Computed values

Compound & Space group & Functional & Remark & Result \\
\hline
Pd2PtB & Imm2 & r2SCAN & - & calculated band gap including spin-orbit coupling 0.00 eV \\
ScBi2Na3O6 & C2/m & HSE06 & - & calculated E_gap 2.7 eV \\
SnSbSe3 & P21/m & r2SCAN+rVV10 & - & C_abs/V of a small sphere in water (400–700 nm) 7.6 μm²/μm³; C_abs/V of a small sphere in water (700–1350 nm) 3.2 μm²/μm³ \\
Ru2Sb3P & Pm & r2SCAN & - & bulk modulus divided by modulus of rigidity 1.46; longitudinal sound velocity vL 5.58 km s⁻¹; shear sound velocity 3.34 km s⁻¹; average acoustic velocity 3.69 km s⁻¹; Debye temperature 406 K; glass limit of κ_lat 0.93 W m-1 K-1 \\
Rh6TiGe & P4/mmm & HSE06 & - & calculated E_gap 0.0 eV \\
Ni2YLa2 & Cmmm & r2SCAN & - & bare conduction-electron plasma energy Ep 3.14 eV; minimum unscreened plasma energy over polarizations 2.29 eV; first (lowest) plasmon energy 11.50 eV; plasmonic quality factor −ε1/ε2 at 633 nm 0.21; absorptance averaged over the solar spectrum in the opaque limit 38 %; light transmittance τv of a 10 nm layer 22 % \\
YNi3Si & P4mm & r2SCAN & - & formation energy per atom -0.6 eV per atom \\
SnCo2La2Si & P4mm & r2SCAN & - & volume per atom 22 Å³ per atom \\
Pt4Ru2Ni3 & C2/m & r2SCAN & - & Js 0.45 T; degree of spin polarisation at the Fermi energy 4 % \\
KRbP3 & Fmmm & r2SCAN+rVV10 & - & calculated direct gap Eg^dir 0.90 eV \\
AuAg6Pt & P4/mmm & r2SCAN & metallic, and in good metals electrons carry most of the heat & bulk modulus divided by modulus of rigidity 3.32; longitudinal sound velocity vL 3.72 km s⁻¹; shear sound velocity 1.72 km s⁻¹; average acoustic velocity 1.94 km s⁻¹; Debye temperature 225 K; glass limit of κ_lat 0.60 W m-1 K-1 \\
C12H14Cl2N2OSZn & P-1 & r2SCAN+rVV10 & - & 3p-projected electron count per Cl site in the occupied bands 5.7; barycentre of the filled part of the Cl 3p band referenced to the valence band edge Ev -0.94 eV \\